Q: What does PBEsol+DMFT give for Ge substituting for Si in Mn3Si (space group Fm-3m) (1 in 8) (remark: doubtful: the result may owe much to the strain of another method's geometry)?
A: The largest lasting magnetic moment of any d shell in the paramagnetic regime is 2.428 μ_B and the instantaneous d-shell moment (maximum over sites) is 2.845 μ_B.

Q: What does WC give for the (010) surface of TiIr (space group Cmcm) (12.2 Å film)?
A: The calculated bandgap energy is 0.00 eV.
Measurements on bulk TiIr (phase not stated) find a band gap of 0 eV (a metal, no gap).

Task: estimate the LDA result for a neutral Pd-site vacancy (VPd) in AsBBa2Pd6 (space group C2/m) (pure-element reservoirs, 30-atom supercell) (remark: doubtful: it includes the strain energy of another functional's geometry).
Answer: energy of formation 1.13 eV

Q: What does HSE06 give for Ni2Pd2Zn3 (space group R-3m)?
A: The density of electronic states g(E) within roughly 0.2 eV on either side of the Fermi level is 0.322 states/eV per atom.